Q: What does HSE06 give for CHf3KN4Y (space group P63mc)?
A: The largest principal value of the lattice thermal conductivity tensor at 300 K (HSE06, phonon BTE) is 21.37 W m-1 K-1.

Task: estimate the r2SCAN result for a (103)-oriented surface of sodium cadmium tin oxide Na2Cd3SnO6 (space group Fddd).
Answer: IP 5.07 eV

Q: What does r2SCAN+DMFT at 600 K with a U on the anions give for the magnesium vanadium oxide MgV2O4 (space group I41/a) (double counting: following, bands: r2scan, kelvin: 600, wavelength: 633)?
A: The R(633 nm) from DMFT is 9 %, the absorption coefficient at a wavelength of 633 nm from dynamical mean-field theory is 7.2 per μm, the photon energy at α = 5 × 10⁴ cm⁻¹ for an insulator in DMFT is 1.7 eV and the solar absorptance α_s of the 200 nm insulating film (DMFT) is 48 %.

Task: estimate the r2SCAN result for Na10CaPdSc6O16 (space group C2/m).
Answer: ΔE_f -2.66 eV atom⁻¹

Q: What does r2SCAN give for InNb6S8 (space group P-3)?
A: The cell volume per atom is 18.4 Å³/atom.

Task: estimate the r2SCAN+rVV10 result for LaCuAs (space group P63/mmc).
Answer: net magnetization 0.00 μB/atom

Q: What does r2SCAN+U give for the magnesium aluminum vanadium oxide MgAlVO4 (space group Imma)?
A: The compression modulus is 186 GPa.

Q: What does DD-RSH-CAM with spin-orbit coupling give for NH4In4Br5 (space group P-4)?
A: The calculated excess of the smallest direct bandgap over the fundamental bandgap at the DD-RSH-CAM level is 0.00 eV.